Simulation summary

Q: What does GGA-PBEsol give for a neutral Si-on-Au antisite defect in hexagonal Ti$_4$AuSiN$_2$ (P$\bar{6}$m2) (32-atom cell, chemical potentials of the pure elements)?
A: The formation energy is -0.16 eV.

Q: What does r²SCAN+rVV10 give for the neutral Cu interstitial in monoclinic Li$_2$ScMnS$_4$ (P2/m) (32-atom cell, chemical potentials of the pure elements) (remark: doubtful: it includes the strain energy of another functional's geometry)?
A: The formation energy is 0.05 eV.

Q: What does WC give for a neutral Zr-on-In antisite defect (site 1 of 2) in hexagonal Zr$_3$In (P6$_3$/mmc) (32-atom host supercell, Zr-rich regime) (remark: doubtful: it includes the strain energy of another functional's geometry)?
A: The formation energy is 0.34 eV.

Task: estimate the HSE result for a neutral S vacancy (3-fold site) in Tl2ZrS3 (P21/m) (24-atom cell, from the pure elements) (remark: doubtful: it includes the strain energy of another functional's geometry).
Answer: formation energy 3.70 eV

Task: estimate the DFT-LDA result for a neutral Ga-on-In antisite defect (site 1 of 4) in monoclinic ordered In$_{0.8}$Ga$_{0.2}$As (Cm) (30-atom cell, chemical potentials of the pure elements) (remark: doubtful: it includes the strain energy of another functional's geometry).
Answer: formation energy 0.01 eV

Q: What does r²SCAN give for a neutral Ta-on-Pt antisite defect in tetragonal TaPt (P4/nmm) (32-atom host supercell, Pt-rich regime)?
A: The formation energy is 3.66 eV.

Task: estimate the PET-OMat-S (machine-learned potential) result for a neutral Y-on-Ca antisite defect in cubic CaYAgIn (F$\bar{4}$3m) (32-atom cell, chemical potentials of the pure elements).
Answer: formation energy -0.18 eV

Q: What does r²SCAN+SOC give for a neutral Au vacancy (site 3 of 3) in Sr2Au4AgZn3 (P-4m2) (30-atom cell, from the pure elements) (remark: doubtful: it includes the strain energy of another functional's geometry)?
A: The formation energy is 1.08 eV.

Q: What does r²SCAN+rVV10 give for a neutral Fe-on-Ga antisite defect in tetragonal Cr$_2$FeGaN (P4/mmm) (30-atom cell, chemical potentials of the pure elements) (remark: doubtful: the cells may differ in a second way, such as a distortion that only some of them made, so their differences needn't come from the stated change)?
A: The formation energy is 0.71 eV.

Task: estimate the r²SCAN+SOC result for a neutral Ti self-interstitial in hexagonal TiNbAlN (P$\bar{6}$m2) (32-atom cell, chemical potentials of the pure elements) (remark: doubtful: it includes the strain energy of another functional's geometry).
Answer: formation energy 3.85 eV

Task: estimate the GGA-PBEsol result for the neutral F interstitial in trigonal CsGeO$_6$I (P312) (27-atom cell, chemical potentials of the pure elements).
Answer: formation energy 0.37 eV

Q: What does GGA-PBEsol give for a neutral Al-on-Sb antisite defect in orthorhombic In$_3$AlAs$_3$Sb (Pmm2) (32-atom cell, chemical potentials of the pure elements) (remark: doubtful)?
A: The formation energy is 2.29 eV.

Q: What does GGA-PBEsol give for a neutral vacant Ni site (site 1 of 3) in tetragonal trinickel silicide (I4/mmm) (32-atom host supercell, Ni-rich regime)?
A: The formation energy is 1.52 eV.

Q: What does r²SCAN give for a neutral Au-on-In antisite in Ca3AuIn3Ge2 (P31m) (27-atom cell, from the pure elements)?
A: The formation energy is -0.10 eV.

Q: What does PET-OMat-S (machine-learned potential) give for a neutral vacant Ta site in tetragonal Ta$_2$Nb$_5$Rh (I4/mmm) (32-atom cell, chemical potentials of the pure elements)?
A: The formation energy is 2.95 eV.

Q: What does r²SCAN give for a neutral vacant Pt site in a sheet of MnPt$_3$O$_8$ (36-atom cell, chemical potentials of the pure elements) (remark: not the ground state)?
A: The formation energy is 4.33 eV.